Calculated properties

ωB97X-D3(BJ) gives RhF6 + Al(CH3)3 → Rh(CH3)F5 + Al(CH3)2F (gas-phase ligand exchange) (remark: a species has a lower, rearranged form; a species is a high-lying quartet, not what would really form) a ΔS_rxn at 298 K and 1 bar of 41.8 J/(mol K) and a reaction zero-point energy change ΔE_ZPE of 1.4 kJ/mol.

ωB97X-D3(BJ) predicts that the gas-phase oxidative addition Ru(Me-amd)2(CO) + H2 → RuH2(Me-amd)2(CO) (Me-amd: N,N'-dimethylacetamidinate) (remark: a species has a lower, rearranged form) has a ΔS_rxn at 298 K and 1 bar of -123.1 J/(mol K) and a reaction zero-point energy change ΔE_ZPE of 17.3 kJ/mol.

ωB97X-D3(BJ) gives the oxidative addition reaction Ir(CH2CHCH2)(CO)2 + H2 → IrH2(CH2CHCH2)(CO)2 in the gas phase a ΔS_rxn at 298 K and 1 bar of -118.7 J/(mol K) and a reaction zero-point energy change ΔE_ZPE of 19.8 kJ/mol.

ωB97X-D3(BJ) predicts that the gas-phase reaction C6H5NH2 + cyclo[OSiH2OSiH2OSiH2OSiH2] → C6H5NHSiH2OSiH2OSiH2OSiH2OH (second reactant: a molecular model of a siloxane ring of four Si; surface modeled: silica) has a ΔS_rxn at 298 K and 1 bar of -171.4 J/(mol K) and a reaction zero-point energy change ΔE_ZPE of 1.8 kJ/mol.